formula  space group  method  remark  ΔHf [eV/atom]
Lu3AuO6  P-1  SevenNet-l3i5 (machine-learned potential)  -  -2.8
Si2CSn  Fmm2  r2SCAN  -  0.4
Mn4Ni4BiSb3  P-43m  HSE06  -  -0.4
Ta3Ru  P4/mmm  RPA@r2SCAN  -  -0.3
BeHgMg2Te4  R3m  LDA  -  -0.5
SrCaAu2Ga2  P-3m1  HSE06  -  -0.7
Rb2AuCl  R-3m  RPA@r2SCAN  -  -1.3
KTlH2F4  I422  RPA@r2SCAN  -  -2.0
YAgTeSe  Cmm2  WC  doubtful: it includes the strain energy of another functional's geometry  -1.1
PbZn3S3Te  P3m1  PBEsol  -  -0.5
Ti4AuAsN2  P-6m2  r2SCAN  -  -1.3
KAuSe  Cmcm  PBEsol  doubtful: it relaxed to a cell whose proportions differ from the given one's by over 8%  -0.6
manganese mononitride (MnN)  P-62m  SevenNet-0 (machine-learned potential)  -  -0.1
Pb4ZnSSe4  R3m  r2SCAN  -  -0.5
Rb2PdF3Cl  Amm2  WC  -  -2.0
TiAlGe  P-62m  PET-OMat-S (machine-learned potential)  -  -0.3
Ca4Ag3AuAs4  Imm2  SevenNet-l3i5 (machine-learned potential)  -  -0.8
KNaLi2Be4P4  C2/m  PET-OMAD-S (machine-learned potential)  -  -0.5
La2RuCuZn4  Amm2  r2SCAN  -  -0.3
Al4HfZrN4  P2/m  rVV10  -  -1.0
BaAuZnIn  R3m  MS-B86bl  doubtful: it includes the strain energy of another functional's geometry  -0.5
RuAgBi2O6  R3  r2SCAN  doubtful  -1.0
NbW3CN3  Pmm2  r2SCAN  -  -0.5
Ta3Ag2Au  C2/m  HSE06  -  0.3